Simulation summary

Calculations on AgCuScY (P4mm) with r²SCAN yield a mean Bader basin volume (Y) of 17.0 Å³, a mean Bader basin volume (Sc) of 11.9 Å³, a mean Bader basin volume (Cu) of 24.2 Å³ and a mean Bader basin volume (Ag) of 27.9 Å³.

With r²SCAN, we obtain for RhAg₂KF₆ (R3̄) a nearest neighbours (Rh–F) of 1.99 Å, a nearest neighbours (Ag–F) of 2.34 Å and a nearest neighbours (K–F) of 2.58 Å.

With r²SCAN, we obtain for Mn₂TaB₄ (Immm) a states at Fermi level with spin-orbit coupling of 0.24 per eV per atom and a cohesive energy with spin-orbit coupling of 6.13 eV/atom.

Calculations on Hf2ZrTiN (P4/mmm) with r²SCAN yield a states at the Fermi level of 0.97 per eV per atom.